{"formula": "Na2HgSnTe4", "sg": "#5", "case": "119Sn Mössbauer resonance", "xc": "r2SCAN+rVV10", "isomer shift (IS) at the Sn site relative to CaSnO3 or SnO2 [mm/s]": 1.78, "quadrupolar splitting for Sn [mm/s]": -0.32, "electric field gradient Vzz at Sn [×10²¹ V/m²]": 3.88, "EFG asymmetry parameter η at the Sn site": 0.05}
{"formula": "Y10Sn3Te3", "sg": "#189", "case": "119Sn Mössbauer resonance", "xc": "r²SCAN", "isomer shift (IS) at the Sn site relative to CaSnO3 or SnO2 [mm/s]": 1.75, "quadrupolar splitting for Sn [mm/s]": -0.66, "electric field gradient Vzz at Sn [×10²¹ V/m²]": 7.88, "EFG asymmetry parameter η at the Sn site": 0.32}
{"formula": "BaAu4Sn", "sg": "#63", "case": "119Sn Mössbauer resonance", "xc": "r²SCAN", "isomer shift (IS) at the Sn site relative to CaSnO3 or SnO2 [mm/s]": 1.89}
{"formula": "Sn(SCN)F", "sg": "#62", "case": "119Sn Mössbauer resonance", "xc": "r2SCAN+rVV10", "isomer shift (IS) at the Sn site relative to CaSnO3 or SnO2 [mm/s]": 3.70, "quadrupolar splitting for Sn [mm/s]": 1.67, "electric field gradient Vzz at Sn [×10²¹ V/m²]": -20.0, "EFG asymmetry parameter η at the Sn site": 0.25}
{"formula": "TlCu2SnF8", "sg": "#2", "case": "119Sn Mössbauer resonance", "xc": "r²SCAN", "isomer shift (IS) at the Sn site relative to CaSnO3 or SnO2 [mm/s]": -0.17, "quadrupolar splitting for Sn [mm/s]": 0.33, "electric field gradient Vzz at Sn [×10²¹ V/m²]": -3.80, "EFG asymmetry parameter η at the Sn site": 0.62}
{"formula": "CuZrSnS4", "sg": "#74", "case": "119Sn Mössbauer resonance", "xc": "r²SCAN", "isomer shift (IS) at the Sn site relative to CaSnO3 or SnO2 [mm/s]": 2.48, "quadrupolar splitting for Sn [mm/s]": -0.19, "electric field gradient Vzz at Sn [×10²¹ V/m²]": 2.23, "EFG asymmetry parameter η at the Sn site": 0.48}
{"formula": "BaPt4Sn12", "sg": "Im-3", "case": "119Sn Mössbauer spectrum", "xc": "r²SCAN", "isomer shift (IS) at the Sn site relative to CaSnO3 or SnO2 [mm/s]": 2.17, "quadrupolar splitting for Sn [mm/s]": -0.93, "electric field gradient Vzz at Sn [×10²¹ V/m²]": 10.6, "EFG asymmetry parameter η at the Sn site": 0.62}
{"formula": "AgGa4Sn", "sg": "#12", "case": "119Sn Mössbauer resonance", "xc": "r²SCAN", "isomer shift (IS) at the Sn site relative to CaSnO3 or SnO2 [mm/s]": 2.11, "quadrupolar splitting for Sn [mm/s]": 0.55, "electric field gradient Vzz at Sn [×10²¹ V/m²]": -6.20, "EFG asymmetry parameter η at the Sn site": 0.67}
{"formula": "Mg14InSn", "sg": "P4/mmm", "case": "119Sn Mössbauer spectrum", "xc": "r²SCAN", "isomer shift (IS) at the Sn site relative to CaSnO3 or SnO2 [mm/s]": 2.13}
{"formula": "La12Zn5Sn", "sg": "Immm", "case": "119Sn Mössbauer spectrum", "xc": "r²SCAN", "isomer shift (IS) at the Sn site relative to CaSnO3 or SnO2 [mm/s]": 1.83, "quadrupolar splitting for Sn [mm/s]": 0.77, "electric field gradient Vzz at Sn [×10²¹ V/m²]": -9.33, "EFG asymmetry parameter η at the Sn site": 0.03}
{"formula": "Ce3Pt3InSn2", "sg": "#38", "case": "119Sn Mössbauer resonance", "xc": "r²SCAN", "isomer shift (IS) at the Sn site relative to CaSnO3 or SnO2 [mm/s]": 1.77, "quadrupolar splitting for Sn [mm/s]": -0.77, "electric field gradient Vzz at Sn [×10²¹ V/m²]": 9.00, "EFG asymmetry parameter η at the Sn site": 0.42}
{"formula": "RhPdPtSn", "sg": "#47", "case": "119Sn Mössbauer resonance", "xc": "r²SCAN", "isomer shift (IS) at the Sn site relative to CaSnO3 or SnO2 [mm/s]": 1.51, "quadrupolar splitting for Sn [mm/s]": -0.31, "electric field gradient Vzz at Sn [×10²¹ V/m²]": 3.76, "EFG asymmetry parameter η at the Sn site": 0.13}
{"formula": "YbIrSn", "sg": "P-62m", "case": "119Sn Mössbauer spectrum", "xc": "r²SCAN", "isomer shift (IS) at the Sn site relative to CaSnO3 or SnO2 [mm/s]": 1.68, "quadrupolar splitting for Sn [mm/s]": 0.13, "electric field gradient Vzz at Sn [×10²¹ V/m²]": -1.49, "EFG asymmetry parameter η at the Sn site": 0.56}
{"formula": "PrCuSn", "sg": "#194", "case": "119Sn Mössbauer resonance", "xc": "r²SCAN", "isomer shift (IS) at the Sn site relative to CaSnO3 or SnO2 [mm/s]": 1.69, "quadrupolar splitting for Sn [mm/s]": 0.01, "electric field gradient Vzz at Sn [×10²¹ V/m²]": -0.178, "EFG asymmetry parameter η at the Sn site": 0.00}
{"formula": "Sn4GeS5", "sg": "I4", "case": "119Sn Mössbauer spectrum", "xc": "r²SCAN", "isomer shift (IS) at the Sn site relative to CaSnO3 or SnO2 [mm/s]": 3.75, "quadrupolar splitting for Sn [mm/s]": -0.44, "electric field gradient Vzz at Sn [×10²¹ V/m²]": 4.90, "EFG asymmetry parameter η at the Sn site": 0.75}
{"formula": "Sc4SnTe3", "sg": "#139", "case": "119Sn Mössbauer resonance", "xc": "r2SCAN+rVV10", "isomer shift (IS) at the Sn site relative to CaSnO3 or SnO2 [mm/s]": 1.86, "quadrupolar splitting for Sn [mm/s]": 0.37, "electric field gradient Vzz at Sn [×10²¹ V/m²]": -4.48, "EFG asymmetry parameter η at the Sn site": 0.00}
{"formula": "SnP2O6", "sg": "P21/c", "case": "119Sn Mössbauer spectrum", "xc": "r2SCAN+rVV10", "isomer shift (IS) at the Sn site relative to CaSnO3 or SnO2 [mm/s]": 3.66, "quadrupolar splitting for Sn [mm/s]": 1.61, "electric field gradient Vzz at Sn [×10²¹ V/m²]": -19.4, "EFG asymmetry parameter η at the Sn site": 0.08}
{"formula": "Li4PdSnO6", "sg": "#5", "case": "119Sn Mössbauer resonance", "xc": "r²SCAN", "isomer shift (IS) at the Sn site relative to CaSnO3 or SnO2 [mm/s]": 0.30, "quadrupolar splitting for Sn [mm/s]": -0.29, "electric field gradient Vzz at Sn [×10²¹ V/m²]": 3.42, "EFG asymmetry parameter η at the Sn site": 0.32}
{"formula": "Zr6RuSn2", "sg": "#189", "case": "119Sn Mössbauer resonance", "xc": "r²SCAN", "isomer shift (IS) at the Sn site relative to CaSnO3 or SnO2 [mm/s]": 1.72, "quadrupolar splitting for Sn [mm/s]": -1.37, "electric field gradient Vzz at Sn [×10²¹ V/m²]": 16.6, "EFG asymmetry parameter η at the Sn site": 0.00}
{"formula": "BaSrNi4Sn2", "sg": "#187", "case": "119Sn Mössbauer resonance", "xc": "r²SCAN", "isomer shift (IS) at the Sn site relative to CaSnO3 or SnO2 [mm/s]": 1.55, "quadrupolar splitting for Sn [mm/s]": -1.69, "electric field gradient Vzz at Sn [×10²¹ V/m²]": 20.4, "EFG asymmetry parameter η at the Sn site": 0.00}
{"formula": "SnSbO2Br", "sg": "#63", "case": "119Sn Mössbauer resonance", "xc": "r²SCAN", "isomer shift (IS) at the Sn site relative to CaSnO3 or SnO2 [mm/s]": 4.08, "quadrupolar splitting for Sn [mm/s]": 0.41, "electric field gradient Vzz at Sn [×10²¹ V/m²]": -4.90, "EFG asymmetry parameter η at the Sn site": 0.07}
{"formula": "Sc5Ir6Sn", "sg": "#71", "case": "119Sn Mössbauer resonance", "xc": "r²SCAN", "isomer shift (IS) at the Sn site relative to CaSnO3 or SnO2 [mm/s]": 1.17, "quadrupolar splitting for Sn [mm/s]": -0.09, "electric field gradient Vzz at Sn [×10²¹ V/m²]": 1.06, "EFG asymmetry parameter η at the Sn site": 0.29}
{"formula": "Ba2SnSbS5", "sg": "Cmc21", "case": "119Sn Mössbauer spectrum", "xc": "r2SCAN+rVV10", "isomer shift (IS) at the Sn site relative to CaSnO3 or SnO2 [mm/s]": 2.23, "quadrupolar splitting for Sn [mm/s]": 0.88, "electric field gradient Vzz at Sn [×10²¹ V/m²]": -9.54, "EFG asymmetry parameter η at the Sn site": 0.86}
{"formula": "ScPtSn", "sg": "P-62c", "case": "119Sn Mössbauer spectrum", "xc": "r²SCAN", "isomer shift (IS) at the Sn site relative to CaSnO3 or SnO2 [mm/s]": 1.60, "quadrupolar splitting for Sn [mm/s]": 0.85, "electric field gradient Vzz at Sn [×10²¹ V/m²]": -9.42, "EFG asymmetry parameter η at the Sn site": 0.77}